Computed values

We ran rMS-RPBEl on MoWP2O8F2 (P-1) (remark: doubtful: it includes the strain energy of another functional's geometry) and found that its energy of mixing ΔE_mix (reference states: WPO4F and MoPO4F, both in space group C2/c) is -59.19 meV per atom.